Simulation summary

SrAl2Se4 (Cccm) | DFT (r2SCAN) | crystallographic density Dx: 4.00 g cm⁻³ | formation energy with respect to competing phases: -80 meV per atom | atomization energy per atom: 4.20 eV per atom
BaAg2S2 (I41/amd) | an optimally tuned hybrid (PBE-based, with a spin-orbit correction) | calculated smallest vertical gap minus fundamental gap at the optimally tuned hybrid level: 0.11 eV
rhombohedral Hg₃GeF₆ (R3̄, no. 148) | rev-vdW-DF2 | crystallographic density Dx: 7.56 g cm⁻³ | formation energy with respect to competing phases: -93 meV per atom
Th2Pb (P63/mmc) | DFT (r2SCAN) | ΔHf: -0.31 eV per atom
rhombohedral SrMo₂N₂ (R3̄m, no. 166) | DFT-PBEsol | ωln: 18.4 meV | London penetration depth λL in the clean limit: 64 nm | ξ0 (clean limit): 34 nm | superconducting gap anisotropy on the Fermi surface: 29 % | electron–phonon coupling constant times mean square phonon energy: 858 meV²
tetragonal SrAu₄In₂ (I4/mmm, no. 139) | PBEsol, at 300 K with vibrations | V(300 K) from PBEsol including phonons: 21.37 Å^3/atom
tetragonal SrRu₂Sb₂ (I4/mmm, no. 139) | DFT-PBEsol | ΔHf: -0.41 eV per atom
tetragonal Pd₂TiTe₂ (I4̄2d, no. 122) | DFT-PBEsol | net magnetization: 0.00 μ_B/atom
orthorhombic potassium disilicate (Aea2, no. 41) | DFT (r2SCAN) | crystallographic density Dx: 2.47 g cm⁻³ | formation energy with respect to competing phases: 32 meV per atom | atomization energy per atom: 5.51 eV per atom [expt.: K2Si2O5 (amorphous): density 2.468 g/cm³]
monoclinic ZnGa₂P₄ (P2₁, no. 4), temperature: 300, carriers: holes, doping: 19 | DFT (r2SCAN) | POP share of the total hole scattering rate at 300 K (pure crystal): 86 % | polar optical phonon scattering rate of holes in the pure crystal at 300 K: 19.3 per ps | deformation potential constant for holes: 2.0 eV | optical dielectric constant (AMSET input): 9.4 | static permittivity entered in the AMSET transport calculation: 11.2 | effective polar-mode energy Epo: 38 meV
orthorhombic Rb₂BeSe₂ (Ibam, no. 72) | hybrid DFT (HSE06) | calculated bandgap: 3.48 eV
orthorhombic Li₂Tl₂SiTe₄ (Ibam, no. 72) | r2SCAN+rVV10 | cell volume per atom: 30.4 Å^3/atom
TiNbCCl2 (P3m1), wavelength: 633, thickness: 10 | r2SCAN, for the best-conducting or the mean polarisation | Epl of the lowest plasmon mode (best-conducting or average polarization): 22.76 eV
Hf2Ni3Ge4 (Cmce) | DFT (r2SCAN) | ΔHf: -0.51 eV per atom
orthorhombic ThMn₂Al₅ (Immm, no. 71) | DFT (r2SCAN) | ΔHf: -0.27 eV per atom
boron oxide-I | r2SCAN+rVV10 | crystallographic density Dx: 2.61 g cm⁻³ | formation energy with respect to competing phases: -1860 meV per atom | atomization energy per atom: 6.81 eV per atom [expt.: density 2.56 g/cm³ (B2O3-I (hexagonal)), cohesive energy 6.4718 eV per atom (hexagonal, 0 K)]